{"formula": "monoclinic Fe8Os8Al28Si3", "sg": "P2, No. 3", "xc": "HSE06", "calculated bandgap energy [eV]": 0.00}
{"formula": "CaAg2SiSe4", "sg": "I222", "xc": "r²SCAN", "enthalpy of formation [eV per atom]": -0.80}
{"formula": "triclinic Ba2RuC18H18Cl6", "sg": "P-1, No. 2", "xc": "HSE06", "calculated direct gap E_g^dir [eV]": 3.31, "calculated band gap including spin-orbit coupling [eV]": 3.21}
{"formula": "SnB4S7", "sg": "Pmn21", "xc": "Boltzmann equation in the hybrid HSE06", "wave-like tunneling fraction of κ_L at 300 K from the Boltzmann transport equation with HSE06 [%]": 5.61, "lattice thermal conductivity anisotropy ratio κ_max/κ_min at 300 K (BTE, HSE06)": 1.70, "lowest directional lattice thermal conductivity at 300 K from the Boltzmann transport equation with HSE06 [W m-1 K-1]": 3.30, "average phonon linewidth-to-frequency ratio at 300 K from the Boltzmann transport equation with HSE06 [%]": 1.13, "average lattice thermal conductivity at 300 K (HSE06) [W m-1 K-1]": 4.8}
{"formula": "kesterite Ag2ZnGeS4", "sg": "I-4", "expt.": "Ag2ZnGeS4 (tetragonal, I-42m): band gap 2.5 eV", "xc": "r²SCAN", "calculated bandgap energy [eV]": 1.43}
{"formula": "Ga5AsN6", "sg": "Cmc21", "xc": "r2SCAN+rVV10", "magnetization M [Bohr magnetons per atom]": 0.00}
{"formula": "orthorhombic ordered MgSe0.5S0.5", "sg": "Pna21, No. 33", "case": "(210) face", "xc": "r²SCAN", "surface energy [J m-2]": 0.57}
{"formula": "orthorhombic Be3PoTe2", "sg": "Cmc21, No. 36", "xc": "r2SCAN+rVV10", "V/N [A^3/atom]": 23.3}